Calculated properties

WC-type NbN (112̄0) surface, 4.4 Å film; DFT (PBE); electron work function: 3.81 eV; vs observed: NbN (phase not stated): work function = 3.92 eV